Computed values

Crystal; System; Theory; Remark; Nuclear quadrupole coupling constant C_Q of ⁶⁷Zn [MHz]; Quadrupolar asymmetry parameter η_Q
amorphous InGaZnO4 of low density (5.53 g/cm³); "Zn atom (bonded to 4 O; 3.73 Å from the defect) at an O vacancy (charge +2; the missing O was bonded to 2 Ga and 3 Zn; nearest metals Zn at 2.1 Å, Ga at 2.2 Å, Zn at 2.4 Å, Zn at 2.4 Å and Ga at 2.8 Å)"; DFT-r2SCAN; "such values missed their lab check; a learned potential made the glass; includes a lasting rearrangement of the glass; the sign means little, as η is near 1"; 17.1; 0.97